DFT results

Task: estimate the r²SCAN+rVV10 result for RbCuBr₂F in P2₁/m, monoclinic.
Answer: V/N 24.5 Å³/atom

Task: estimate the r²SCAN result for K3PdHS2O6Cl2 in Cmc21.
Answer: V/N 18.4 Å³/atom

Task: estimate the r²SCAN result for Ni4CdP3 in Imm2.
Answer: V/N 12.9 Å³/atom

Task: estimate the r²SCAN+rVV10 result for Ca2Sn2Bi in P4/mbm.
Answer: V/N 29.9 Å³/atom

Q: What does r²SCAN give for Zr₂Mn₃Ga in P6₃/mmc, hexagonal?
A: The V/N is 17.0 Å³/atom.

Task: estimate the r²SCAN result for YAgSn2S4 in P2/m.
Answer: V/N 23.1 Å³/atom

Task: estimate the r²SCAN result for GdBi₃V₄O₁₆ in C222, orthorhombic.
Answer: V/N 14.2 Å³/atom

Task: estimate the r²SCAN result for La₂Pt₆Sb in C2/m, monoclinic.
Answer: V/N 20.1 Å³/atom

Task: estimate the r²SCAN result for SrNpN₃ in C2/m, monoclinic.
Answer: V/N 14.9 Å³/atom

Task: estimate the r²SCAN result for ThRhGeH in P4/nmm.
Answer: V/N 16.1 Å³/atom

Q: What does r²SCAN+rVV10 give for CsAlP₂Se₃S₄ in C2, monoclinic?
A: The V/N is 26.9 Å³/atom.

Task: estimate the r²SCAN result for CaLa₃Al₈ in P3m1, trigonal.
Answer: V/N 22.2 Å³/atom

Q: What does r²SCAN give for Sr₆ZnGa₃ in P2₁/m, monoclinic?
A: The V/N is 35.9 Å³/atom.

Task: estimate the r²SCAN result for Au4Ge in Cmmm.
Answer: V/N 18.6 Å³/atom

Task: estimate the r²SCAN result for YNb2O5N in P1.
Answer: V/N 12.2 Å³/atom

Q: What does r²SCAN give for TaMnP in P2₁/m, monoclinic?
A: The V/N is 13.2 Å³/atom.